First-principles data

formula; space group; system; method; remark; intrinsic resistivity at 300 K [micro-ohm cm]; observed
body-centered tetragonal indium; -; -; DFT-PBEsol; -; 7.7; resistivity 8.4 μΩ cm (293 K)
zirconium trialuminide; Pm-3m, No. 221; in the ZrIr3 lattice; DFT-PBEsol; -; 6.5; unstrained ZrAl3 (I4/mmm): resistivity 17 μΩ cm (293 K)
L12 trinickel silicide; -; -; DFT-PBEsol; doubtful; 36.2; resistivity 93 μΩ cm (293 K)
B2 AgMg; -; -; DFT (r2SCAN); -; 3.8; resistivity 4.873 μΩ cm
Al; Fm-3m; -0.5% biaxial strain in the (110) plane; DFT-PBEsol; doubtful: the k-mesh, or the interpolation on it, may be too coarse; 2.3; unstrained Al (Fm-3m): resistivity 2.82 μΩ cm (bulk)
B2 CdSr; -; -; DFT-PBEsol; -; 20.4; -
W-Mo compound W2Mo; I4/mmm, No. 139; -; DFT-PBEsol; -; 5.5; -
A15 GaMo3; -; -; DFT-PBEsol; -; 24.6; -
hexagonal tungsten carbide; -; +3% (0001) biaxial strain, out-of-plane dimension fixed; DFT-PBEsol; -; 14.5; unstrained WC (P-6m2): resistivity 19.2 μΩ cm (printed as conductivity)
Ni-Rh-Al compound NiRhAl; P3m1, No. 156; -; DFT-PBEsol; -; 9.8; -
lanthanum aluminum silicide (LaAlSi); P-6m2, No. 187; -; DFT-PBEsol; doubtful; 35.7; -
δ′-niobium nitride; -; +2% (0001) biaxial strain, out-of-plane dimension fixed; DFT (r2SCAN); -; 20.5; unstrained NbN (fcc, Fm-3m): resistivity 78 μΩ cm
molybdenum; Im-3m, No. 229; at 10 gigapascals; DFT (r2SCAN); -; 4.7; Mo (Im-3m) at ambient pressure: resistivity 5.2 μΩ cm (293 K)
L12 InPt3; Pm-3m, No. 221; ε_biax = -0.5% in the (001) plane; DFT-PBEsol; -; 19.6; -
Ta-Ti-Mo compound TaTiMo2; Fm-3m, No. 225; -; DFT-PBEsol; -; 12.0; -
hcp Ag; P63/mmc; at 3 GPa; DFT (r2SCAN); -; 1.7; Ag (fcc, Fm-3m) at ambient pressure: resistivity 1.6 μΩ cm (293 K)